Simulation summary

Q: What does PBEsol give for C54 TiSi2 with Mo substituted on Si sites at the (011) twin boundary (one solute atom per 1.13 nm², with a the shortest axis and c the longest) (remark: not checked against measurements)?
A: The segregation energy at the most stable site, relative to a substitutional site in bulk TiSi2 (negative = favorable segregation) is -0.36 eV.

Q: What does r2SCAN give for substitutional Si on the Ti site at the coherent C54 TiSi2(001)/O-terminated α-quartz SiO2(0001) interface (substituting for Ti on the interface plane, one antisite atom per 0.59 nm², matched at 1:1 surface cells, rotated by 0.1°, SiO2 strained by -2.9% and -3.4%, with a the shortest axis and c the longest) (remark: not checked against measurements; an idealized interface, with no sites tried inside the SiO2; the antisite atom relaxes over 1 Å off that site)?
A: The E_seg relative to a substitutional site in bulk TiSi2 (negative if bound) is -1.47 eV.